DFT results

Quantum ESPRESSO (PBE, equivalent core) run on O-bridged dimer H2N-Si-O-Si-H finished: O 1s chemical shift = -0.67 eV, Si 2p CLS (left atom) = 1.57 eV, ΔEB(Si 2p) of the right atom = 1.29 eV
VASP (PBE, initial state) run on H–Si–O–Si–OH dimers at −1% strain finished: O 1s chemical shift = 0.03 eV, Si 2p CLS (left atom) = 0.42 eV
r²SCAN ΔSCF with a full core hole run on H3C–Si–Si(O)(O)–OH dimer-terminated surface finished: O 1s chemical shift = 0.75 eV, Si 2p CLS (left atom) = 0.51 eV, ΔEB(Si 2p) of the right atom = 2.69 eV
Quantum ESPRESSO (PBE, equivalent core) run on H3CO–Si–O–Si(CH2)–OH dimers at −2% strain finished: O 1s chemical shift = 0.39 eV, Si 2p CLS (left atom) = 1.88 eV, ΔEB(Si 2p) of the right atom = 1.88 eV
r²SCAN ΔSCF with a full core hole run on HO–Si–Si(O)–F dimers at +0.5% strain finished: O 1s chemical shift = -0.16 eV, ΔEB(Si 2p) of the right atom = 1.39 eV
Quantum ESPRESSO (PBE, equivalent core) run on Cl–Si(O)–NH–Si–CH3 dimer system subjected to +1% applied strain finished: O 1s chemical shift = -1.04 eV, Si 2p CLS (left atom) = 1.99 eV, ΔEB(Si 2p) of the right atom = 0.87 eV
VASP (PBE, initial state) run on HO–Si–O–Si(O)(O)–OCH3 surface dimer under +0.5% strain finished: O 1s chemical shift = -0.50 eV, ΔEB(Si 2p) of the right atom = 1.82 eV
VASP (PBE, initial state) run on H–Si–Si(O)–OH dimer (strain ε = −1.7%) finished: O 1s chemical shift = -0.17 eV, ΔEB(Si 2p) of the right atom = 0.70 eV
VASP (PBE, half hole) run on sulfur-bridged dimer Cl-Si(O)-S-Si-OH strained by +0.5% finished: O 1s chemical shift = -1.01 eV, ΔEB(Si 2p) of the right atom = 1.09 eV
Quantum ESPRESSO (PBE, equivalent core) run on dimerized HO-Si(NH)-O-Si-SH surface subjected to +0.5% strain finished: O 1s chemical shift = 0.14 eV, ΔEB(Si 2p) of the right atom = 1.54 eV
Quantum ESPRESSO (PBE, equivalent core) run on H3CO–Si–Si(O)(O)–H dimers at −1% strain finished: O 1s chemical shift = 0.02 eV, ΔEB(Si 2p) of the right atom = 2.50 eV
Quantum ESPRESSO (PBE, equivalent core) run on F–Si–O–Si(O)–H dimers at −1% strain finished: O 1s chemical shift = -0.31 eV, Si 2p CLS (left atom) = 2.07 eV